Simulation summary

formula; symmetry; functional; ε(0)
LiCoF4; P21/c; r2SCAN+U and HSE06; 8.0
Y2MgSnO6; R3; r²SCAN; 13.1
monoclinic MnCr(PO4)2; P21/m, no. 11; r2SCAN+U and HSE06; 7.9
triclinic Bi2ZnF12; P-1, no. 2; r2SCAN and r2SCAN+rVV10; 6.5
monoclinic Ba5SnTe6; C2/m, no. 12; r2SCAN and r2SCAN+rVV10; 28.5
scheelite-type silver pertechnetate; I41/a, no. 88; r²SCAN; 9.0
orthorhombic GaPSe2S2; P222, no. 16; r2SCAN and r2SCAN+rVV10; 6.2
rhombohedral ZnTe6O13; R-3, no. 148; r²SCAN; 26.2
Mg3Al2Si3O12; Ia-3d; r²SCAN; 13.1
orthorhombic MoO2Cl2·H2O; Pmn21, no. 31; r2SCAN and r2SCAN+rVV10; 6.2
cubic CuCo4GaS8; F-43m, no. 216; r²SCAN; 14.6
Rb3Co(CN)6; P21/c; r²SCAN; 5.2
Ga2Te5; Cc; r2SCAN and r2SCAN+rVV10; 37.8
rhombohedral Sr6CaZr(BO3)6; R-3, no. 148; r²SCAN; 11.9
Ca5Sb3F; I4/mcm; r2SCAN and r2SCAN+rVV10; 21.1
ZnMnF4; Pnc2; r2SCAN+U and HSE06; 8.2